First-principles data

crystal; space group; theory; result
C8H12Cl4FeN6; P-1, no. 2; r2SCAN+rVV10; energy offset ΔE to the next same-spin valence band 1.05 eV
SrY2IrO6; P2_1/c, no. 14; r2SCAN meta-GGA; energy offset ΔE to the next same-spin valence band 0.00 eV
KNaPuF6; P-31c, no. 163; r2SCAN meta-GGA; "energy offset ΔE to the next same-spin valence band 0.00 eV; energy distance to the opposite-spin VBM 2.76 eV"
ZnPdF4; C2/c, no. 15; r2SCAN meta-GGA; energy offset ΔE to the next same-spin valence band 0.00 eV
CuF2; C2/m, no. 12; r2SCAN meta-GGA; energy offset ΔE to the next same-spin valence band 0.24 eV
Na3Pb2US6; C2/m, no. 12; r2SCAN meta-GGA; energy offset ΔE to the next same-spin valence band 0.01 eV
Cs2WSCl5; I4mm; r2SCAN+U+rVV10; energy offset ΔE to the next same-spin valence band 0.41 eV
FrRb2PtO4; Immm, no. 71; r2SCAN meta-GGA; energy offset ΔE to the next same-spin valence band 0.03 eV